zinc-blende SiGe (F-43m), Ni on Si's site, an ordered alloy, charge +1, spin 1/2, about C3v symmetry, nucleus: Ni with 4 Ge at 2.31 to 2.35 Å, part of the defect and with the most spin by PBEsol on HSE06 geometries (remark: sensitive to the k-mesh) → net spin on the atom (in its Voronoi cell) 0.301 electrons
HfO2 (Pca21), Ti on Hf's site, charge +1, spin 1/2, about C1 symmetry, nucleus: Hf with 7 O at 2.03 to 2.26 Å, 2.26 Å from the atom with the most spin by PBEsol on HSE06 geometries (remark: a lower, rearranged state exists; the electron may be partly the host's own) → net spin on the atom (in its Voronoi cell) -0.003 electrons
zinc-blende indium phosphide (F-43m), C_{P}–V_{P} pair, charge +1, spin 1/2, about Cs symmetry, nucleus: P with 4 In at 2.53 to 2.58 Å, 2.53 Å from the atom with the most spin by DD-PBE0 on HSE06 geometries (remark: this charge is never the stable one) → net spin on the atom (in its Voronoi cell) 0.041 electrons
hexagonal lanthana, Mn_{La} defect, charge +2, spin 1, about C3v symmetry, nucleus: La with 7 O at 2.35 to 2.73 Å, 4.03 Å from the atom with the most spin, mean of 6 alike by DD-PBE0 on HSE06 geometries → net spin on the atom (in its Voronoi cell) 0.000 electrons
4H-SiC (P63mc), vanadium (V, which isn't a vacancy) on Si's site next to a vacancy of C, 4H polytype, charge -2, spin 1/2, on the hexagonal site of C and the quasi-cubic site of Si, about Cs symmetry, nucleus: C with 3 Si at 1.84 to 1.85 Å and 1 V at 2.12 Å, 2.12 Å from the atom with the most spin, mean of 2 alike by r2SCAN on HSE06 geometries → net spin on the atom (in its Voronoi cell) 0.006 electrons
HfZrO4 (HZO) (Pc), La_{Hf}–Mg_{Hf} pair, polar orthorhombic phase, Hf and Zr in alternate (001) planes, charge 0, spin 1/2, about C1 symmetry, nucleus: Hf with 8 O at 2.04 to 2.58 Å, 2.58 Å from the atom with the most spin by DD-PBE0 on HSE06 geometries (remark: a lower, rearranged state exists) → net spin on the atom (in its Voronoi cell) -0.009 electrons
ZB gallium arsenide, O_{As}–Se_{As} pair, charge +1, spin 1/2, about Cs symmetry, nucleus: As with 4 Ga at 2.43 to 2.46 Å, 6.32 Å from the atom with the most spin by HSE06 (remark: this charge is never the stable one) → net spin on the atom (in its Voronoi cell) 0.013 electrons, net s spin on the atom (in its PAW sphere) 0.001 electrons, net p spin on the atom (in its PAW sphere) 0.007 electrons
monoclinic zirconium dioxide (P21/c), N_{O}–Ta_{Zr} pair, charge +1, spin 1/2, on the O site with 3 Zr at a mean 2.09 Å, about C1 symmetry, nucleus: Zr with 6 O at 2.03 to 2.26 Å and 1 N at 2.25 Å, 2.25 Å from the atom with the most spin by HSE06 (remark: this charge is never the stable one) → net spin on the atom (in its Voronoi cell) -0.008 electrons, net s spin on the atom (in its PAW sphere) -0.003 electrons, net d spin on the atom (in its PAW sphere) -0.008 electrons